Simulation summary

transition-state theory on rev-vdW-DF2//r²SCAN+rVV10 (no better than guessing on published processes) gives the initial uptake of SiHCl3 with no inhibitor on bare Si(100), with buckled dimers (p(2×2)) versus methylated amorphous SiO2 (a model of SiOCH), with 2.8 Si-CH3 and 1.4 OH per nm² (precursor at 10 Pa) (remark: this method missed its lab check on sticking probabilities; first steps on ideal surfaces, not a film's selectivity; one patch of a glass that a learned potential made; the slab may have a lower form; this approach missed its lab check on selectivity; uptake on SiOCH may be too high) a log10[r_uptake(bare Si)/r_uptake(SiOCH)] at 400 °C of 5.5, a log10[r_uptake(bare Si)/r_uptake(SiOCH)] at 500 °C of 4.9 and a log10[r_uptake(bare Si)/r_uptake(SiOCH)] at 600 °C of 3.8.